Simulation summary

CH₃OH adsorbed on the Ir(211) surface by r²SCAN+rVV10//rev-vdW-DF2 (remark: the same calculation in rev-vdW-DF2 missed its lab check) -> adsorption energy (negative if bound) -1.11 eV, formation energy (against CH4(g), H2O(g) and H2(g)) 0.17 eV
AuAl₂ intermetallic (No. 225), fluorite-type structure, in tension along [111], other stresses relaxed by PBEsol -> true tensile stress (at 15% tensile strain) 14.3 GPa, true tensile stress (at 17.5% tensile strain) 15.1 GPa, true tensile stress (at 20% tensile strain) 15.6 GPa, true tensile stress (at 22.5% tensile strain) 15.6 GPa, true tensile stress (at 25% tensile strain) 15.4 GPa, true tensile stress (at 27.5% tensile strain) 14.2 GPa
ordered Ga₀.₁₂₅Al₀.₈₇₅N (No. 8), point defect Ruᵢ, an ordered alloy by G₀W₀@r²SCAN + r²SCAN relaxation energies (remark: a lower state may be missing; less sure for a partly filled d or f shell; the host's gap may be too narrow; not converged with the cell's size; not checked against measurements) -> transition level above valence band (-1/-2) 5.13 eV
gaseous SMe, name: methanethiyl radical by ωB97M-V//ωB97X-D3(BJ) -> change in the cation's energy on relaxing from the neutral's geometry -0.05 eV, change in the anion's energy on relaxing from the neutral's geometry -0.05 eV
asymmetric 50.1° grain boundary (2 -3 0)/(-2 8 -7) (Σ39) in fluorite CoSi2 by r²SCAN (remark: not checked against measurements; a lower structure may exist) -> grain boundary energy 1.4 J/m²
a-SiO₂ with an OH site density of 4.1 sites/nm², CF3C2H4SH adsorbed, 1.45 nm² cell, gas at 10 Pa by transition-state theory on rev-vdW-DF2//r²SCAN+rVV10 (remark: not checked against measurements; one patch of a glass that a learned potential made; the slab has a lower form) -> log10 of the equilibrium fractional coverage by the intact molecule, ignoring reactions (250 °C) -7.5
Ag in place of one Rh atom 3.7 Å below the Rh(100) surface by r²SCAN+rVV10 on rescaled rev-vdW-DF2 geometries (remark: the same calculation in rev-vdW-DF2 missed its lab check on pure metals) -> substitution energy (Ag taken from solid Ag, Rh returned to solid Rh) 1.11 eV
C (No. 227), Va(C)–O(C), charge -1, spin 3/2, about Cs symmetry, nucleus: C with 4 C at 1.53 to 1.55 Å, 2.35 Å from the atom with the most spin by PBEsol on HSE06 geometries (remark: the ground state is unsure) -> isotropic ¹³C hyperfine coupling a 11.6 MHz, axial ¹³C hyperfine coupling b (A∥ = a + 2b) 1.14 MHz, net spin on the atom (in its Voronoi cell) 0.032 electrons
gaseous RuCl4 by ωB97M-V//ωB97X-D3(BJ) (remark: a ground state's spin is unsure) -> energy of the quintet relative to the singlet 25.2 kJ/mol, energy of the triplet relative to the singlet 33.0 kJ/mol
a-Al₂O₃ with an OH site density of 7.2 sites/nm², reaction O-[C3H9Si]* + Ru(EtCp)2 → O-Ru(EtCp)* + [C3H9Si]EtCp (Ru(EtCp)2 = bis(ethylcyclopentadienyl)ruthenium) at a full inhibitor layer of (dimethylamino)trimethylsilane (bound by SiMe3(NMe2) + H* → SiC3H9* + C2H7N; 2.7 per nm²), less one molecule per cell,, 1.11 nm² cell by optB88-vdW//r²SCAN+rVV10 (remark: not checked against measurements; one patch of a glass that a learned potential made; the slab has a lower form) -> transition-state energy (relative to the separated reactants) 2.26 eV, activation barrier (from the adsorbed state) 3.48 eV, reaction energy (from the separated reactants to the adsorbed products) 1.94 eV, reaction energy (from the separated reactants to the separated products) 3.16 eV
Al-site Ru at a CsCl-type RuAl asymmetrical GB (Σ75, (3 4̄ 0)/(2 1̄1 10), 52.2°), lowest arrangement found, 5.99 antisite atoms per nm² by r²SCAN + Landauer transport (remark: this method missed its lab check on pure metals' clean boundaries; includes any change in the boundary's own structure; without spin, though a magnetic state lies lower) -> specific resistance added to the clean boundary's 0.37 fΩ m²
cobalt silicide CoSi (No. 198) by r²SCAN -> formation energy -0.5 eV/atom [measured: formation enthalpy = -100.4 kJ/mol, or -0.5203 eV/atom (298 K)]
Cl on O's site in a stack of monoclinic HfO2(010) between W(110) electrodes with 5.6 more O per nm², 2.1 Å from the electrode's outer plane at interface 1, at a site bonded to 2 Hf + 2 W, 9.4×10¹³ per cm² by LAK (remark: one site in one model; the defect moves or rebonds away from this site; includes another atom's leaving its site) -> number of Bader electrons that the electrode gains from the defect 0.53, Bader charge of the Cl atom -0.77 e
amorphous InGaZnO4 (cooled at 3 K/ps), O atom (bonded to 1 In, 1 Ga and 2 Zn at 1.84 to 2.20 Å), defect-free, quenched sample 8 by r²SCAN (remark: such values missed their lab check; a learned potential made the glass) -> quadrupole coupling C_Q of ¹⁷O 3.79 MHz, field-gradient asymmetry η 0.79
isolated Be⁰–Mn⁰ atom pair, lowest electronic state found, head-on collision, by centre-of-mass energy by scalar-relativistic LDA (remark: not checked against measurements) -> distance of closest approach (at 1000 eV) 0.2872 Å, distance of closest approach (at 3000 eV) 0.1707 Å
wurtzite Al0.67Sc0.33N with Lu on 8.33% of the cation sites, stress-free, one quasi-random Al28Sc16Lu4N48 cell, single domain by LDA (remark: the same calculation in r2SCAN+rVV10 missed its lab check) -> piezoelectric constant d33 47.2 pm/V, piezoelectric constant d31 -17.0 pm/V, piezoelectric constant d15 -2.4 pm/V, piezoelectric constant d33,f of a clamped film (along c) 18.19 pm/V
pseudomorphic W on Pd(100) by r²SCAN+rVV10 (remark: this method missed its lab check on wetting; the slab's magnetism may be an artefact) -> energy per atom to add monolayer 1 from the unstrained bulk metal (negative if it wets) 1.19 eV, energy per atom to add monolayer 2 from the unstrained bulk metal 0.04 eV, energy per atom to add monolayer 3 from the unstrained bulk metal 0.52 eV, change in surface energy from the first monolayer, against the bulk metal 2.52 J/m², binding energy per atom of the first monolayer against free atoms (positive if bound) 7.16 eV, energy per atom to bury the first monolayer under the substrate's top layer -1.44 eV
wurtzite GaN with Mg on 8.33% of the cation sites and Ti on 8.33% of the cation sites, (0001) film at 0% biaxial strain, one quasi-random Ga40Mg4Ti4N48 cell by r²SCAN+rVV10 -> effective coordination number of Ga 4.0, mean bond length of Ga 1.945 Å, effective coordination number of Mg 4.0, mean bond length of Mg 2.045 Å, effective coordination number of Ti 4.0, mean bond length of Ti 1.928 Å
Cu(100) under 3% of biaxial tension by PBEsol -> work function 4.6 eV
wurtzite-type Al₀.₇₅Sc₀.₂₅N containing Zr at 6.25% of cation sites and charge-balancing cation vacancies at 2.08% of cation sites, (0001) film at -3% biaxial strain, one quasi-random Al32Sc12Zr3N48 cell by r²SCAN+rVV10 -> mean Bader charge of Al 2.50 e, mean Bader charge of Sc 1.87 e, mean Bader charge of Zr 2.31 e, mean Bader charge of N -2.28 e
Ni₂Ga₃ intermetallic (No. 164), averaged over orientations, single crystal with fully diffuse surfaces by r²SCAN + a Boltzmann size-effect model (remark: not checked against measurements; its bulk resistivity comes from a calculation that missed its lab check) -> thin-film resistivity at 295 K (5 nm thick) 19.9 μΩ cm, thin-film resistivity at 295 K (10 nm thick) 13.9 μΩ cm, thin-film resistivity at 295 K (20 nm thick) 10.6 μΩ cm, thin-film resistivity at 295 K (50 nm thick) 8.39 μΩ cm
shorted TiC/BaTiO₃/TiC ferroelectric capacitor (tetragonal P4mm film, all layers (001)-oriented), 16 cation planes thick, ending in TiO2 below and BaO above, rock-salt TiC strained to fit the film, abrupt single-domain model, polarized toward the top interface, planes counted from the interface that the polarization points away from by r²SCAN+rVV10 (remark: not checked against measurements; the electrode is strained by up to 8.2%) -> density of states at the Fermi level in cation plane 7 1.2e-05 per eV per cation, density of states at the Fermi level in cation plane 8 2.1e-07 per eV per cation, density of states at the Fermi level in cation plane 9 1.9e-06 per eV per cation, density of states at the Fermi level in cation plane 10 6.5e-08 per eV per cation, density of states at the Fermi level in cation plane 11 1.4e-05 per eV per cation, density of states at the Fermi level in cation plane 12 8.4e-07 per eV per cation
the gas-phase reaction ZnCl(OiPr) → ZnHCl + Me2CO by transition-state theory on ωB97M(2)//PBE0-D3(BJ) (remark: not checked against measurements) -> log10 of the high-pressure rate constant in s⁻¹ (200 °C) -2.2, log10 of the high-pressure rate constant in s⁻¹ (300 °C) 0.6, log10 of the high-pressure rate constant in s⁻¹ (400 °C) 2.5
Ru(0001) precovered with one monolayer of H in threefold fcc hollows, reaction BuSH → SBu* + H* (by S-H scission; BuSH = butanethiol), 1.01 nm² cell by r²SCAN+rVV10 -> S-H distance at the transition state (a bond that the reaction breaks) 1.86 Å, lower bound on the transition state's imaginary frequency 343 cm-1, zero-point correction to the transition-state energy (relative to the separated reactants) -0.10 eV